Simulation summary

With r2SCAN (VASP, relaxed), we obtain for Ga for Si in plane 2 (site 1, with 4 Si as neighbours) at a contact of amorphous Ti0.50(Si,Ge)0.50 on Si0.5Ge0.5, sample 3 a ΔE_seg (bulk reference) of -0.381 eV, an n-SBH change of 0.162 eV and a dopant-induced volume change of -3.98 Å3.